| Crystal | Case | Functional | Remark | Result |
|---|---|---|---|---|
| MoCl$_5$ on hydroxylated β-Ga$_2$O$_3$(010) with 5.8 nm⁻² terminal and 5.8 nm⁻² bridging OH | adsorbed without dissociation, 0.73/nm² | HSE06-D3//r²SCAN+rVV10 | not checked against measurements; at best metastable, as a reacted form is lower in r2SCAN+rVV10; a bond of the surface opens | E$_{ad}$ (negative values indicate attraction to the surface) -2.49 eV |
| underdense amorphous InGaZnO$_4$ of density 5.53 g/cm³ | In atom (neighbours O at 2.08, 2.13 and 2.26 Å; H at 1.69 Å; nearest metal Ga at 3.37 Å; 1.69 Å from the defect) at an O vacancy with one H 2.7 Å away (charge -1; as H on metal; the missing O was bonded to 2 In and 1 Zn; the metals nearest to the vacant site are Zn at 1.7 Å, In at 1.7 Å, In at 2.3 Å, Zn at 3.2 Å and In at 3.3 Å) | HSE06 ΔSCF on r²SCAN geometries | not checked against measurements; a learned potential made the glass; metals trap two of the electrons, and in HSE06 such forms are almost never as stable as charge +1; without the cell's charged background, about 0.2 eV higher per unit of positive charge | In 3d binding energy relative to the average for indium in the defect-free film -0.08 eV |